Relaxed structures from a DFT study of Si on Sb's site at the Ga core of the 30° Shockley partial in GaSb (F-43m)

They can include metastable forms and reference structures, such as a clean host or a free molecule. Learned potentials proposed many of the starting structures, and made any amorphous part.

The defect in the dipole's cell (Ga288Sb287Si, charge -1), relaxed in r2SCAN:
576
Lattice="23.1983 -21.2788 1.0439 21.9976 21.2788 -0.9209 0 0 17.3492" pbc="T T T"
Sb 13.511 10.197 -0.396
Ga 16.039 11.064 -0.251
Ga 31.076 11.064 -0.314
Sb 18.607 6.64 -0.197
Sb 26.133 6.619 -0.164
Ga 21.119 7.512 -0.162
Ga 28.629 7.498 -0.224
Sb 21.086 10.167 -0.177
Sb 28.594 10.151 -0.228
Ga 23.593 11.046 -0.172
Sb 16.063 13.726 -0.228
Ga 26.091 14.587 -0.165
Sb 23.714 3.082 -0.077
Ga 18.676 3.986 -0.125
Ga 26.209 3.965 -0.106
Sb 23.591 13.703 -0.135
Ga 18.585 14.599 -0.148
Sb 26.116 17.243 -0.087
Sb 18.636 17.257 -0.071
Ga 21.162 18.152 -0.034
Sb 14.02 -0.479 0.15
Ga 23.837 0.428 0.053
Ga 16.464 0.453 0.059
Ga 14.038 -3.142 0.305
Ga 29.089 -3.102 0.253
Sb 34.22 -3.871 0.402
Ga 11.61 -6.827 0.501
Ga 34.224 -6.551 0.522
Sb 11.628 -4.212 0.509
Sb 9.078 -7.582 0.64
Ga 6.604 -3.13 0.771
Ga 36.764 -3.058 0.909
Sb 6.647 -0.451 0.933
Ga 4.21 0.481 1.045
Sb 44.587 -0.46 1.178
Ga 42.109 0.441 1.238
Sb 4.564 3.123 1.304
Sb 36.933 -0.407 1.404
Ga 7.12 3.993 1.374
Sb 7.179 6.654 1.478
Ga 37.315 4.048 1.618
Sb 37.354 6.689 1.656
Ga 9.716 7.509 1.691
Sb 12.36 3.05 1.831
Sb 34.831 3.212 1.824
Ga 32.363 7.561 1.798
Sb 32.342 10.201 1.826
Ga 12.258 11.106 1.753
Ga 14.867 3.984 1.948
Sb 14.81 6.644 1.861
Sb 29.891 6.625 1.934
Sb 17.309 10.18 1.931
Sb 10.367 -0.671 2.004
Ga 29.957 3.966 1.999
Sb 22.377 6.623 2.016
Ga 17.33 7.522 1.956
Ga 24.88 7.501 2.006
Sb 24.843 10.156 1.993
Ga 27.343 11.033 1.95
Ga 19.826 11.055 1.988
Sb 19.837 13.714 2.024
Sb 27.331 13.686 1.984
Ga 22.347 14.596 2.044
Sb 32.521 -0.445 2.131
Sb 19.946 3.092 2.068
Sb 27.47 3.082 2.066
Ga 22.45 3.969 2.079
Sb 22.391 17.254 2.129
Ga 24.899 18.151 2.109
Sb 25.14 -0.457 2.212
Ga 20.102 0.443 2.244
Ga 27.635 0.427 2.168
Ga 22.759 -17.268 2.347
Sb 17.613 -0.447 2.29
Ga 12.735 0.442 2.262
Sb 20.257 -18.171 2.38
Sb 22.831 -14.612 2.428
Ga 25.341 -13.724 2.44
Ga 22.834 -6.641 2.44
Sb 22.779 -3.986 2.371
Ga 17.758 -3.101 2.397
Ga 25.286 -3.109 2.374
Ga 17.846 -13.711 2.493
Sb 17.853 -11.06 2.52
Sb 25.369 -11.066 2.472
Ga 20.351 -10.177 2.472
Ga 27.886 -10.183 2.518
Sb 20.331 -7.523 2.456
Sb 27.883 -7.525 2.492
Ga 15.315 -6.66 2.536
Sb 15.275 -4.005 2.483
Sb 30.361 -3.979 2.478
Ga 32.877 -3.063 2.519
Ga 30.402 -6.639 2.571
Ga 10.335 -3.261 2.615
Sb 32.942 -11.091 2.683
Ga 12.85 -10.222 2.661
Sb 12.835 -7.579 2.693
Sb 35.476 -7.496 2.735
Ga 34.813 0.696 2.658
Ga 7.824 -6.714 2.826
Sb 7.839 -4.07 2.886
Ga 38.009 -6.653 2.979
Ga 8.108 0.456 2.993
Sb 38.059 -3.992 3.061
Ga 40.605 -3.131 3.162
Sb 3.044 -0.459 3.218
Ga 0.569 0.453 3.283
Sb 40.885 -0.476 3.397
Ga 38.417 0.387 3.498
Sb 8.431 3.071 3.529
Sb 38.536 3.08 3.731
Ga 36.112 7.555 3.845
Ga 10.998 3.891 3.923
Sb 10.995 6.58 3.894
Ga 33.628 4.164 3.985
Sb 33.591 6.773 3.979
Ga 13.516 7.508 4.005
Sb 13.516 10.185 3.952
Ga 31.094 11.053 4.02
Sb 18.599 6.633 4.142
Ga 28.641 7.508 4.111
Sb 28.6 10.161 4.108
Ga 16.04 11.064 4.09
Sb 16.058 13.729 4.121
Sb 16.152 3.096 4.162
Sb 31.212 3.082 4.158
Ga 18.669 3.977 4.216
Ga 26.213 3.964 4.231
Sb 26.145 6.62 4.171
Ga 21.112 7.509 4.176
Sb 21.086 10.167 4.159
Ga 23.594 11.049 4.165
Sb 23.601 13.707 4.2
Ga 18.581 14.597 4.199
Ga 26.105 14.593 4.17
Sb 26.149 17.254 4.247
Ga 31.287 0.399 4.315
Sb 23.72 3.084 4.258
Sb 18.634 17.254 4.294
Ga 21.151 18.15 4.316
Sb 21.401 -0.45 4.399
Sb 28.814 -0.46 4.396
Ga 23.89 0.432 4.376
Ga 16.295 0.45 4.428
Sb 23.994 -18.161 4.509
Ga 26.516 -17.26 4.525
Ga 21.52 -3.103 4.532
Sb 13.793 -0.473 4.544
Ga 19.017 -17.275 4.569
Sb 19.082 -14.616 4.643
Sb 26.593 -14.603 4.613
Ga 21.581 -13.725 4.606
Sb 21.599 -11.067 4.638
Ga 24.106 -10.182 4.637
Sb 24.093 -7.526 4.619
Ga 26.606 -6.651 4.647
Ga 19.078 -6.644 4.626
Sb 19.025 -3.99 4.563
Sb 26.553 -3.996 4.57
Ga 14.01 -3.123 4.645
Ga 29.064 -3.106 4.614
Ga 29.118 -13.72 4.68
Sb 29.158 -11.057 4.703
Ga 16.605 -10.182 4.7
Sb 16.584 -7.532 4.69
Sb 14.12 -11.089 4.795
Ga 31.685 -10.173 4.826
Sb 31.701 -7.497 4.771
Ga 11.547 -6.652 4.847
Sb 34.244 -3.88 4.779
Ga 34.224 -6.564 4.869
Sb 11.523 -3.98 4.861
Sb 9.072 -7.577 4.977
Ga 6.662 -3.142 5.103
Ga 36.815 -3.087 5.241
Sb 6.912 -0.475 5.21
Ga 34.899 0.692 5.173
Ga 4.41 0.454 5.336
Sb 44.505 -0.46 5.552
Ga 42.026 0.445 5.633
Sb 4.591 3.112 5.631
Sb 37.184 -0.468 5.689
Ga 7.134 3.985 5.693
Sb 7.19 6.649 5.803
Ga 37.344 4.055 5.918
Sb 37.364 6.693 5.992
Ga 9.723 7.508 6.023
Sb 34.875 3.193 6.075
Ga 12.256 11.108 6.093
Sb 12.321 3.031 6.189
Sb 14.797 6.627 6.209
Ga 32.355 7.571 6.182
Sb 32.34 10.208 6.184
Ga 14.848 3.96 6.296
Ga 29.948 3.97 6.311
Sb 22.379 6.624 6.35
Sb 29.885 6.629 6.277
Ga 17.321 7.511 6.295
Ga 24.882 7.5 6.338
Sb 17.307 10.171 6.269
Sb 24.842 10.154 6.329
Ga 19.825 11.048 6.326
Ga 27.341 11.029 6.288
Sb 27.325 13.681 6.327
Sb 32.753 -0.387 6.421
Sb 19.951 3.093 6.403
Sb 27.463 3.081 6.409
Ga 22.454 3.97 6.415
Sb 19.841 13.706 6.361
Ga 22.351 14.594 6.378
Ga 24.909 18.156 6.436
Ga 20.128 0.443 6.54
Sb 22.402 17.252 6.463
Sb 17.646 -0.452 6.559
Sb 25.106 -0.46 6.582
Ga 27.589 0.426 6.561
Sb 20.243 -18.168 6.725
Ga 22.75 -17.266 6.691
Sb 22.779 -3.988 6.717
Ga 17.759 -3.105 6.719
Ga 25.286 -3.112 6.725
Sb 22.825 -14.609 6.769
Ga 17.854 -13.707 6.827
Ga 25.336 -13.715 6.781
Sb 25.371 -11.057 6.81
Ga 20.353 -10.175 6.813
Sb 20.329 -7.522 6.8
Sb 27.893 -7.514 6.832
Ga 22.832 -6.642 6.783
Sb 15.278 -4.01 6.801
Sb 30.387 -3.956 6.818
Ga 12.568 0.426 6.764
Sb 17.855 -11.057 6.861
Ga 27.889 -10.174 6.86
Ga 15.321 -6.664 6.861
Ga 30.417 -6.622 6.917
Ga 32.907 -3.023 6.886
Sb 32.943 -11.092 7.023
Ga 12.85 -10.226 6.962
Sb 12.839 -7.585 6.958
Sb 35.469 -7.494 7.086
Ga 10.304 -3.257 7.139
Ga 7.818 -6.725 7.17
Ga 38.001 -6.648 7.333
Sb 7.815 -4.085 7.259
Sb 38.039 -3.986 7.438
Ga 40.58 -3.12 7.517
Sb 3.101 -0.452 7.48
Ga 7.936 0.482 7.499
Ga 0.624 0.455 7.564
Sb 10.289 -0.664 7.751
Sb 40.762 -0.455 7.795
Ga 38.273 0.475 7.949
Sb 8.392 3.095 7.886
Sb 38.508 3.136 8.086
Sb 10.984 6.59 8.237
Ga 36.11 7.56 8.182
Ga 10.976 3.904 8.273
Ga 33.643 4.003 8.298
Sb 33.626 6.662 8.303
Ga 13.507 7.519 8.347
Sb 13.51 10.197 8.297
Sb 28.593 10.152 8.446
Ga 16.04 11.06 8.427
Ga 31.075 11.064 8.36
Sb 16.172 3.091 8.498
Sb 31.184 3.098 8.491
Ga 18.676 3.986 8.55
Sb 18.607 6.639 8.479
Sb 26.133 6.619 8.51
Ga 21.119 7.512 8.512
Ga 28.628 7.499 8.451
Sb 21.087 10.167 8.498
Ga 23.593 11.046 8.503
Sb 16.064 13.722 8.458
Sb 23.591 13.703 8.541
Ga 18.585 14.597 8.53
Ga 26.091 14.587 8.509
Ga 31.434 0.448 8.589
Sb 23.713 3.081 8.598
Ga 26.208 3.966 8.571
Sb 26.116 17.243 8.589
Sb 18.638 17.255 8.628
Sb 21.344 -0.451 8.749
Sb 28.929 -0.454 8.699
Ga 23.836 0.428 8.73
Ga 16.464 0.453 8.734
Ga 21.163 18.151 8.65
Sb 24.006 -18.162 8.839
Sb 14.02 -0.479 8.824
Ga 19.013 -17.271 8.917
Ga 26.526 -17.261 8.851
Sb 26.599 -14.605 8.941
Ga 21.578 -13.723 8.947
Sb 19.006 -3.987 8.901
Sb 26.581 -3.983 8.913
Ga 21.502 -3.103 8.869
Sb 19.077 -14.612 8.985
Ga 29.126 -13.729 9.011
Sb 21.604 -11.065 8.977
Sb 29.16 -11.063 9.039
Ga 16.593 -10.186 9.038
Ga 24.111 -10.178 8.977
Sb 16.567 -7.533 9.031
Sb 24.102 -7.521 8.956
Ga 19.063 -6.642 8.966
Ga 26.615 -6.64 8.986
Ga 14.037 -3.142 8.979
Ga 29.106 -3.103 8.973
Sb 14.096 -11.068 9.132
Sb 31.698 -7.493 9.12
Ga 31.683 -10.167 9.164
Ga 11.61 -6.826 9.175
Ga 34.222 -6.551 9.222
Sb 11.627 -4.212 9.182
Sb 34.21 -3.87 9.169
Sb 9.078 -7.582 9.314
Ga 6.604 -3.13 9.447
Ga 36.765 -3.056 9.61
Sb 6.647 -0.451 9.608
Ga 4.21 0.482 9.721
Sb 44.589 -0.46 9.857
Ga 42.11 0.441 9.923
Sb 4.564 3.124 9.98
Ga 7.12 3.995 10.049
Sb 36.929 -0.403 10.082
Sb 7.18 6.657 10.153
Ga 37.315 4.046 10.301
Sb 37.354 6.687 10.333
Ga 9.716 7.513 10.367
Ga 12.249 11.132 10.438
Sb 12.361 3.05 10.506
Sb 34.831 3.211 10.498
Sb 14.811 6.643 10.539
Ga 32.362 7.561 10.472
Sb 32.342 10.201 10.5
Ga 14.868 3.983 10.624
Sb 29.89 6.629 10.61
Ga 17.331 7.523 10.632
Sb 17.309 10.181 10.61
Ga 27.342 11.034 10.624
Sb 10.367 -0.671 10.678
Sb 19.946 3.092 10.743
Sb 27.469 3.081 10.741
Ga 29.955 3.972 10.679
Sb 22.377 6.623 10.69
Ga 24.879 7.502 10.68
Sb 24.843 10.156 10.668
Ga 19.826 11.055 10.663
Sb 19.835 13.713 10.703
Sb 27.331 13.687 10.658
Ga 22.346 14.595 10.72
Sb 32.544 -0.511 10.829
Ga 22.449 3.97 10.754
Sb 22.395 17.253 10.809
Ga 24.901 18.151 10.786
Sb 25.14 -0.457 10.888
Ga 12.736 0.442 10.937
Ga 20.101 0.443 10.918
Ga 27.636 0.426 10.85
Ga 22.759 -17.267 11.024
Sb 22.777 -3.987 11.045
Sb 17.612 -0.447 10.964
Sb 20.257 -18.171 11.058
Sb 22.831 -14.611 11.104
Ga 25.342 -13.722 11.116
Sb 25.371 -11.064 11.147
Ga 20.351 -10.177 11.147
Sb 20.331 -7.523 11.13
Ga 22.833 -6.641 11.115
Ga 17.757 -3.101 11.07
Ga 25.282 -3.11 11.052
Ga 17.846 -13.711 11.169
Sb 17.853 -11.06 11.195
Ga 27.887 -10.178 11.196
Sb 27.887 -7.52 11.169
Ga 15.315 -6.661 11.21
Sb 15.274 -4.006 11.157
Sb 30.429 -3.964 11.175
Ga 12.85 -10.222 11.335
Ga 30.403 -6.621 11.269
Ga 10.336 -3.261 11.289
Ga 34.801 0.699 11.343
Sb 32.941 -11.086 11.363
Sb 12.835 -7.579 11.367
Sb 35.454 -7.468 11.448
Ga 33.006 -3.125 11.426
Ga 7.825 -6.714 11.501
Sb 7.84 -4.07 11.561
Ga 37.993 -6.641 11.651
Ga 8.109 0.457 11.667
Sb 38.017 -3.986 11.779
Ga 40.571 -3.134 11.85
Sb 3.046 -0.459 11.894
Ga 0.571 0.454 11.961
Sb 40.877 -0.479 12.075
Ga 38.402 0.368 12.192
Sb 8.431 3.072 12.203
Sb 38.531 3.068 12.413
Ga 36.111 7.557 12.52
Ga 10.998 3.893 12.597
Sb 10.995 6.583 12.568
Sb 13.514 10.192 12.627
Ga 33.626 4.165 12.658
Sb 33.59 6.774 12.652
Ga 13.515 7.515 12.68
Ga 31.094 11.052 12.695
Sb 16.153 3.094 12.837
Sb 31.212 3.078 12.828
Sb 18.6 6.632 12.817
Sb 26.144 6.621 12.845
Ga 28.639 7.512 12.785
Sb 21.086 10.166 12.834
Sb 28.6 10.164 12.782
Ga 23.594 11.048 12.84
Ga 16.036 11.074 12.764
Sb 16.046 13.738 12.796
Ga 26.106 14.593 12.845
Sb 23.718 3.085 12.932
Ga 18.669 3.977 12.891
Ga 26.212 3.965 12.904
Ga 21.113 7.509 12.851
Sb 23.602 13.706 12.875
Ga 18.571 14.597 12.873
Sb 26.153 17.253 12.922
Ga 23.887 0.433 13.049
Ga 31.296 0.393 12.977
Sb 18.626 17.255 12.967
Ga 21.145 18.15 12.99
Sb 21.399 -0.45 13.072
Sb 28.82 -0.467 13.069
Ga 16.295 0.449 13.103
Sb 23.995 -18.16 13.185
Ga 19.01 -17.28 13.247
Ga 26.517 -17.256 13.2
Sb 19.022 -3.99 13.237
Sb 26.555 -3.995 13.241
Ga 21.516 -3.103 13.205
Sb 13.793 -0.473 13.219
Sb 19.079 -14.62 13.318
Sb 26.597 -14.599 13.288
Ga 21.578 -13.727 13.281
Sb 21.598 -11.068 13.313
Ga 24.105 -10.182 13.311
Sb 24.091 -7.527 13.293
Ga 19.078 -6.644 13.301
Ga 26.603 -6.65 13.321
Ga 14.01 -3.123 13.32
Ga 29.071 -3.118 13.281
Ga 29.122 -13.71 13.355
Sb 29.168 -11.045 13.377
Ga 16.605 -10.182 13.375
Sb 16.584 -7.532 13.364
Sb 31.742 -7.464 13.443
Sb 14.119 -11.088 13.469
Ga 31.693 -10.139 13.5
Ga 11.547 -6.651 13.522
Ga 34.225 -6.343 13.532
Sb 11.523 -3.98 13.535
Si 34.231 -3.888 13.484
Sb 9.072 -7.577 13.652
Ga 6.665 -3.142 13.777
Ga 36.572 -3.148 13.894
Sb 6.914 -0.475 13.884
Ga 34.899 0.696 13.859
Ga 4.413 0.455 14.011
Sb 44.502 -0.46 14.227
Ga 42.02 0.442 14.307
Sb 4.593 3.113 14.306
Sb 37.153 -0.523 14.358
Ga 7.135 3.988 14.367
Sb 7.192 6.652 14.477
Ga 37.34 4.058 14.592
Sb 34.873 3.197 14.748
Sb 37.363 6.696 14.666
Ga 9.724 7.515 14.696
Ga 12.252 11.139 14.757
Sb 12.322 3.031 14.863
Sb 14.798 6.626 14.88
Sb 29.884 6.632 14.949
Ga 32.355 7.571 14.856
Sb 17.306 10.173 14.941
Sb 32.34 10.208 14.859
Ga 14.848 3.959 14.969
Ga 29.947 3.974 14.976
Sb 22.38 6.624 15.025
Ga 17.321 7.513 14.969
Ga 24.882 7.5 15.012
Sb 24.842 10.154 15.004
Ga 19.824 11.049 14.999
Ga 27.341 11.03 14.964
Sb 19.839 13.706 15.032
Sb 27.326 13.681 15.002
Sb 32.755 -0.42 15.069
Sb 19.952 3.093 15.078
Sb 27.462 3.082 15.081
Ga 22.453 3.97 15.09
Ga 22.35 14.593 15.051
Sb 22.403 17.252 15.132
Ga 24.911 18.156 15.109
Sb 17.646 -0.452 15.234
Ga 20.128 0.443 15.214
Ga 27.587 0.426 15.223
Sb 25.104 -0.46 15.253
Sb 20.242 -18.17 15.399
Ga 22.749 -17.266 15.365
Sb 22.825 -14.61 15.443
Sb 22.774 -3.988 15.389
Ga 17.759 -3.105 15.394
Ga 25.279 -3.112 15.39
Ga 32.978 -3.089 15.372
Ga 12.569 0.426 15.438
Ga 17.853 -13.706 15.501
Ga 25.335 -13.715 15.454
Sb 17.855 -11.056 15.535
Sb 25.371 -11.058 15.483
Ga 20.352 -10.175 15.487
Ga 27.889 -10.172 15.532
Sb 20.328 -7.522 15.474
Sb 27.895 -7.513 15.502
Ga 15.321 -6.664 15.536
Ga 22.83 -6.642 15.456
Sb 15.278 -4.01 15.476
Sb 30.414 -3.948 15.476
Ga 12.85 -10.225 15.636
Sb 12.839 -7.584 15.633
Ga 30.416 -6.61 15.568
Sb 32.946 -11.085 15.692
Sb 35.454 -7.462 15.716
Ga 7.819 -6.726 15.845
Ga 10.306 -3.257 15.815
Sb 7.816 -4.085 15.934
Ga 37.982 -6.63 16.007
Sb 37.994 -3.968 16.056
Ga 40.545 -3.119 16.175
Sb 3.102 -0.452 16.153
Ga 0.624 0.455 16.236
Ga 7.937 0.483 16.173
Sb 10.29 -0.664 16.427
Sb 40.748 -0.455 16.466
Ga 38.25 0.464 16.594
Sb 8.392 3.095 16.56
Sb 38.502 3.128 16.755
Ga 10.976 3.904 16.946
Sb 10.984 6.59 16.908
Ga 36.109 7.562 16.855
Ga 33.643 4.003 16.969
Sb 33.625 6.662 16.979
Ga 13.508 7.519 17.015
Ga 31.425 0.451 17.21
Sb 16.172 3.091 17.172
Sb 31.182 3.101 17.152
Sb 21.345 -0.451 17.423
Sb 28.923 -0.451 17.364
Sb 24.007 -18.162 17.512
Ga 26.527 -17.261 17.525
Ga 21.503 -3.103 17.543
Ga 19.007 -17.275 17.588
Sb 26.6 -14.605 17.615
Ga 21.576 -13.725 17.621
Ga 24.109 -10.179 17.65
Sb 24.101 -7.523 17.629
Ga 19.063 -6.642 17.641
Sb 19.007 -3.987 17.577
Sb 26.57 -3.985 17.575
Sb 19.075 -14.615 17.658
Ga 29.126 -13.729 17.684
Sb 21.603 -11.067 17.65
Sb 29.161 -11.062 17.71
Ga 16.593 -10.185 17.713
Sb 16.567 -7.533 17.706
Ga 26.614 -6.642 17.653
Sb 14.096 -11.066 17.807
Ga 31.684 -10.167 17.833
Sb 31.7 -7.492 17.775
